Computed values

IrPt4Ni3 in I4/mmm was studied in r2SCAN+SOC, where its total magnetic moment per atom equals 0.44 μB per atom.

niobium diphosphide in C2/m, No. 12 was studied in r2SCAN+rVV10, where its atomic volume equals 16.0 Å³ per atom.

CoPt2Ni5 in I4/mmm (-0.75% uniaxial strain along [001]) was studied in r2SCAN meta-GGA, where its density of electronic states g(E) within roughly 0.2 eV on either side of the Fermi level equals 0.985 states/eV per atom, its spin polarisation in the vicinity of the Fermi level equals -65.05 % and its max. atomic spin moment ms equals 2.113 Bohr magnetons.

intermetallic Al₄Ni₃Ag in P4̄m2, No. 115 was studied in MACE-MPA-0 (machine-learned potential), where its lowest zone-center optical phonon frequency (negative if imaginary) equals 98.88 cm⁻¹.

Within WC, Rb₂TaNbO₆ (rubidium tantalum niobium oxide) in Imm2, No. 44 is found to have an electron band mass of 0.56 m_e.

Within GGA-PBEsol, Zn₅Cd₃S₆Te₂ in P3m1, No. 156 (remark: doubtful: the gap is so narrow that the bands may be inverted) is found to have an electron band mass of 0.10 m_e.

ilmenite-type magnesium metagermanate in R3̄, No. 148 (+1% uniaxial strain along [0001]) was studied in r2SCAN meta-GGA, where its electron band mass equals 0.35 m_e.

Within r2SCAN meta-GGA, Sc8Pt4Cu2ZnCd in P2/m (-1.6% biaxial strain in the (001) plane) is found to have a density of electronic states g(E) within roughly 0.4 eV on either side of the Fermi level of 0.576 states/eV per atom, an E(ε) − E(0) of 5.591 meV/atom and a mean in-plane stress (negative in compression) of -3.160 GPa.

Within DFT-LDA, Ta2WGe2 in P4/mbm (-3% biaxial strain in the (001) plane) is found to have a density of electronic states g(E) within roughly 0.2 eV on either side of the Fermi level of 0.535 states/eV per atom, an E(ε) − E(0) of 32.74 meV/atom and a mean in-plane stress (negative in compression) of -11.21 GPa.

Cu4ZnCdSn2S8 in C2 (-1% biaxial strain in the (001) plane) was studied in GGA-PBEsol, where its E(ε) − E(0) equals 1.699 meV/atom and its mean in-plane stress (negative in compression) equals -1.267 GPa.

pyrite-type platinum dinitride (-0.5% biaxial strain in the (111) plane) was studied in N12, where its atomic volume equals 9.1 Å³ per atom.

Within SevenNet-l3i5+D3(BJ) (machine-learned potential), Xe in Fm-3m is found to have an atomic volume of 62.4 Å³ per atom.